{"formula": "bare Pt(111)", "case": "reaction WF6 → WF5* + F* (dissociative adsorption), 1.07 nm² cell", "xc": "r2SCAN+rVV10", "remark": "this method missed its lab check on barriers; a higher saddle may lie on the way; its electronic state is in doubt", "activation barrier (from the adsorbed state) [eV]": 0.95, "transition-state energy (relative to the separated reactants) [eV]": 0.51, "reverse barrier [eV]": 0.07, "overall barrier (largest rise from any state to a later one) [eV]": 0.95}